First-principles data

Ga1 Li1 Mg2 (Fm-3m), Li_Ga^{0} center, simulation box of 32 atoms
functional: DFT-LDA
mean outward NN displacement Δr around the defect: -0.024 angstrom
maximum host-atom displacement Δr_max: 0.024 angstrom

Ge1 N8 Si5 (R-3m), V_Si^{0} center (4-fold site), simulation box of 28 atoms
functional: DFT (PBE)
mean outward NN displacement Δr around the defect: 0.205 angstrom
maximum host-atom displacement Δr_max: 0.239 angstrom